amorphous InGaZnO4 (cooled at 270 K/ps), Zn atom (bonded to 4 O; 3.99 Å from the defect) at an O vacancy (charge 0; the missing O was bonded to 1 In and 2 Ga; nearest metals Ga at 1.4 Å, Ga at 1.5 Å, In at 2.3 Å, In at 3.3 Å and In at 3.7 Å) by r2SCAN (remark: not checked against measurements; a learned potential made the glass; includes a lasting rearrangement of the glass; with the core hole its sign may differ) -> Zn 1s binding energy shift in the initial-state approximation, relative to the Zn mean in the pristine film -0.14 eV, Zn 1s binding energy shift without final-state effects, relative to the same atom in the absence of the defect 0.01 eV